Simulation summary

At the r2SCAN level, Sc8CdAg3 [C2/m, No. 12] shows a density of 4.942 g/cm³, a mean distance to the nearest neighbour of 2.967 Å, a lattice constant a of 9.418 Å, a lattice constant b of 9.421 Å, a lattice constant c of 6.470 Å and a β of the conventional cell of 111.3 °.
According to r2SCAN, VAlFe2 [F222] (remark: doubtful) has a density of 6.258 g/cm³, a mean distance to the nearest neighbour of 2.493 Å, a mean distance from Al to its 12 nearest neighbours of 2.620 Å and a mean distance from Fe to its 12 nearest neighbours of 2.620 Å.